Simulation summary

LAK on r²SCAN geometries gives a Ga atom (bonded to 5 O at 1.89 to 2.13 Å) in a-InGaZnO4 (cooling rate 270 K/ps) (pristine structure from quench run 5) (remark: such values missed their lab check; a learned potential made the glass) a NQCC C_Q for Ga-71 of -22.5 MHz.
LAK on r²SCAN geometries predicts that a Ga atom (bonded to 4 O; to 5 O without the defect; 3.80 Å from the defect) at interstitial H (charge -1; as H on metal; nearest metals Ga at 1.5 Å, Ga at 2.9 Å, Ga at 2.9 Å, Ga at 3.0 Å and Ga at 3.3 Å) in amorphous Ga2O3 (remark: such values missed their lab check; a learned potential made the glass; usually not the lowest form at this charge) has a NQCC C_Q for Ga-71 of 10.4 MHz.
HSE06 on r²SCAN geometries gives a Ga atom (bonded to 5 O; to 4 O without the defect; 3.05 Å from the defect) at interstitial H (charge -1; as a hydroxyl; nearest metals Ga at 2.4 Å, Ga at 2.4 Å, In at 2.6 Å, In at 2.6 Å and Ga at 3.0 Å) in amorphous In-Ga-Zn oxide (In:Ga:Zn = 1:3:2) (remark: such values missed their lab check; a learned potential made the glass; it may ionize in a larger cell; metals trap two of the electrons, and in HSE06 such forms are almost never as stable as charge +1) a NQCC C_Q for Ga-71 of 22.5 MHz.